Simulation summary

FeCoSi (P-3m1) by r²SCAN => mean atomic volume 10.7 Å³/atom